DFT-r2SCAN run on Ba7Au4O [C2/m] finished: NN Ba–O separation = 2.44 Å, NN Ba–Au separation = 3.32 Å
DFT-r2SCAN run on MoMn3Ga2C2 [P3m1, trigonal] finished: V/N = 12 A^3/atom